Formula	Space group	Theory	Remark	Result
ThNI	P4/nmm	r2SCAN+D3(BJ)	-	lowest optical phonon at the zone centre (negative if imaginary) 61.05 cm⁻¹
GaAl₂BSb₄	P3m1	PET-MAD-S 1.6 (machine-learned potential)	-	lowest optical phonon at the zone centre (negative if imaginary) 43.27 cm⁻¹
Ni2CuAg5	P2/m	PBEsol	-	density 10.33 g/cm³; mean distance to the nearest neighbour 2.668 Å; lattice constant a 4.738 Å; lattice constant b 2.757 Å; lattice constant c 9.022 Å; β of the conventional cell 100.7 °
CsRb3Cl8	Cm	PET-OMAD-S (machine-learned potential)	without LO-TO splitting	top optical phonon 343 cm⁻¹